First-principles data

[r²SCAN] Sr2GaBiO6 (#12): mean distance between the gallium site and the 4 closest atoms = 1.988 Å
[r²SCAN] CuHgGaTe3 (Cm): mean distance between the gallium site and the 4 closest atoms = 2.665 Å
[HSE06+D3] GaSBr (#12): mean distance between the gallium site and the 4 closest atoms = 2.317 Å